Simulation summary

With rev-vdW-DF2, we obtain for SiH3CH3 adsorbed on Si-terminated MnP-type RhSi(011) (axes b < a < c) precovered with 8.8 Cl per nm² (simulation cell of 1.58 nm² in the surface plane) (remark: a pose with a barely broken bond is lower; an adsorbed state may be short-lived) an intra-adsorbate C–H bond length of 1.10 Å, an intra-adsorbate C–Si bond length of 1.88 Å and a longest Si–H bond in the adsorbed species of 1.50 Å.

Calculations on Ti(CH2)(CH3)Cp2 adsorbed on Si/Ti-terminated C54-TiSi2(131) (axes a < b < c) with rev-vdW-DF2 (remark: an adsorbate's ring lies on the surface, and has nearly left its metal) yield an intra-adsorbate C–H bond length of 1.15 Å.